First-principles data

A pair made of a Si-on-N antisite and a N-site vacancy in β-Si3N4 (3-fold Si-coordinated N site (mean distance 1.73 Å) and 3-fold Si-coordinated N site (mean distance 1.74 Å), total magnetic moment 0 μB for q = +2 and 1 μB for q = +1, metastable configuration for q = +1) was studied in HISS (remark: such barriers missed their lab check, and real ones can be far lower), where its Eb (Marcus), electron capture, q = +2 equals 1.25 eV, its classical activation energy for hole capture at charge +1, from the CC diagram equals 1.82 eV and its Eb (Marcus), hole capture, q = +1 equals 1.41 eV.
Ru replacing Ga in zinc-blende GaP (F-43m, cubic) (overall spin moment 1 μB when the defect charge is 0, 2 μB when it is -1) was studied in r2SCAN (remark: the spin is unsure; such barriers missed their lab check, and real ones can be far lower), where its Eb (Marcus), electron capture, q = 0 equals 0.37 eV and its Eb (Marcus), hole capture, q = -1 equals 1.57 eV.
Li replacing Ga in beta-Ga2O3 (C2/m, monoclinic) (at the Ga site with 6 O neighbors (average distance 2.00 Å), spin moment 1 μB in the -1 charge state and 0 μB in the -2 charge state, with the -1 charge state in a metastable structure) was studied in DD-r²SCAN (remark: the carrier changes its orbital on the way; the host also self-traps holes; such barriers missed their lab check, and real ones can be far lower), where its Eb (Marcus), hole capture, q = -2 equals 0.16 eV.
Within DD-r²SCAN, Y on Si's site in diamond cubic Si (Fd-3m) (net spin 1 μB at charge 0 and 0 μB at charge -1) (remark: such barriers missed their lab check, and real ones can be far lower) is found to have an Eb (Marcus), electron capture, q = 0 of 0.37 eV and an Eb (Marcus), hole capture, q = -1 of 0.27 eV.
P on Si's site next to a vacancy of O in α-quartz SiO2 (P3221) (net spin 0 μB at charge +3 and 1 μB at charge +2, in a metastable form at charge +2) was studied in r2SCAN (remark: it has rearranged away from the named sites; the pair isn't bound at some charges; an unsure charge correction; other motions may carry the capture; the carrier changes its orbital on the way; such barriers missed their lab check, and real ones can be far lower), where its Eb (Marcus), electron capture, q = +3 equals 0.61 eV.
Within r2SCAN, interstitial Rh in monoclinic HfO2 (P21/c) (net spin 1 μB at charge 0 and 0 μB at charge -1) (remark: one charge is never the lowest (negative U); one vibration describes it poorly; the host also self-traps holes; such barriers missed their lab check, and real ones can be far lower) is found to have an Eb (Marcus), hole capture, q = -1 of 0.55 eV.
K replacing Ga in wurtzite GaN (overall spin moment 1 μB when the defect charge is +1, 2 μB when it is 0) was studied in HSE06 (remark: the spin is unsure; may be a broken-symmetry spin state; other motions may carry the capture; the carrier changes its orbital on the way; such barriers missed their lab check, and real ones can be far lower), where its Eb (Marcus), electron capture, q = +1 equals 1.53 eV.
A C interstitial in α-Al2O3 (R-3c, rhombohedral) (net spin moment: 0 μB for charge +4, 1 μB for charge +3, metastable defect configuration for charge +4) was studied in HSE06 (remark: the same atoms are lower as another defect; an unsure charge correction; other motions may carry the capture; such barriers missed their lab check, and real ones can be far lower), where its Eb (Marcus), electron capture, q = +4 equals 1.79 eV.
Within HISS, P replacing O in B1 MgO (overall spin moment 0 μB when the defect charge is +5, 1 μB when it is +4) (remark: it has rearranged away from the named sites; one charge is never the lowest (negative U); an unsure charge correction; the carrier changes its orbital on the way; one vibration describes it poorly; such barriers missed their lab check, and real ones can be far lower) is found to have an Eb (Marcus), electron capture, q = +5 of 0.41 eV, a classical activation energy for hole capture at charge +4, from the CC diagram of 0.16 eV and an Eb (Marcus), hole capture, q = +4 of 0.00 eV.
A La-site vacancy in hexagonal La2O3 (net spin moment: 1 μB for charge 0, 0 μB for charge -1, metastable defect configuration for charge -1) was studied in HISS (remark: the same atoms are lower as another defect; the host also self-traps holes; such barriers missed their lab check, and real ones can be far lower), where its Eb (Marcus), hole capture, q = -1 equals 0.00 eV.
A Fe interstitial in 4H-SiC (P6_3mc, hexagonal) (overall spin moment 2 μB when the defect charge is 0, 1 μB when it is -1) was studied in DD-r²SCAN (remark: such barriers missed their lab check, and real ones can be far lower), where its Eb (Marcus), electron capture, q = 0 equals 0.04 eV.
Ag replacing Ti in rutile TiO2 (overall spin moment 1 μB when the defect charge is -2, 0 μB when it is -3) was studied in HISS (remark: depends on the cell's size; the host also self-traps holes; such barriers missed their lab check, and real ones can be far lower), where its Eb (Marcus), hole capture, q = -3 equals 0.57 eV.